{"formula": "Cu₃Zr₂", "sg": "P4/nmm", "xc": "DFT (r2SCAN)", "heat of formation [eV/atom]": -0.13}
{"formula": "GaZr₄Si", "sg": "I422", "xc": "optB86b-vdW", "remark": "doubtful: it includes the strain energy of another functional's geometry", "heat of formation [eV/atom]": -0.64}